A (110) slab of B2 iron rhodium (space group Pm-3m) (10.5 Å film) was studied in LDA, where its magnetic moment equals 2.07 μB per atom. A (110) film of CoFe (about 8 Å thick, with Ti for the outermost Fe) was studied in RPBE (remark: doubtful), where its magnetic moment equals 1.10 μB per atom. Within LDA, a (001)-oriented slab of chromium monophosphide (about 9 Å thick, with Sb for the outermost P) is found to have a magnetic moment of 0.38 μB per atom. The (110) surface of MnFeNi2 (space group Pmmm) (6.3 Å film) was studied in optB88-vdW, where its magnetic moment equals 1.98 μB per atom. Within vdW-DF-C09, a (001) slab of FeB-type manganese monoboride (space group Pnma) (4.1 Å film) (remark: doubtful) is found to have a magnetic moment of 0.50 μB per atom. A 2D slab of chromium(III) oxychloride (space group Pmmn) (2 layers) was studied in r²SCAN, where its magnetic moment equals 1.00 μB per atom. Within GGA-PBEsol, vanadium dioxide(R) is found to have a magnetic moment of 0.33 μB per atom. Within r²SCAN, Heusler MnNi2Sn is found to have a magnetic moment of 1.10 μB per atom. Experiment gives MnNi2Sn (Fm-3m) a saturation moment per atom of 1.01 μB (Heusler, 10 K). Within GGA-PBEsol, the (110) surface of cubic Heusler Mn3Ge (space group Fm-3m) (8.0 Å film) is found to have a magnetic moment of 0.91 μB per atom. A (10-10) slab of RhCo intermetallic (space group R-3m) (4.6 Å film) was studied in GGA-PBE, where its magnetic moment equals 1.42 μB per atom. MnCo3Pt2Ni2 (space group C2/m) was studied in GGA-PBEsol, where its magnetic moment equals 1.28 μB per atom. The (11-20) surface of AgCrS2 (space group R3m) (3.5 Å film) was studied in LDA, where its magnetic moment equals 0.75 μB per atom. Within r²SCAN, a (111)-oriented slab of PtFe3 intermetallic (about 8 Å thick, with Au for the outermost Pt) is found to have a magnetic moment of 2.25 μB per atom. Within WC, a (0001) slab of hcp nickel (space group P63/mmc) (15.9 Å film) is found to have a magnetic moment of 0.64 μB per atom. Within GGA-PBE, a (001)-oriented slab of strontium manganese oxide (Sr2MnO4) (about 12 Å thick, with Pb for the outermost Sr) is found to have a magnetic moment of 0.43 μB per atom. Within LDA, the (10-10) surface of CoAg (space group R-3m) (6.3 Å film) is found to have a magnetic moment of 0.87 μB per atom.